First-principles data

NaAgCaPbCl6 (R3) was studied in r2SCAN+rVV10, where its energy of mixing from Na2CaPbCl6 and Ag2CaPbCl6 in the R3 structure equals 2.136 meV/atom.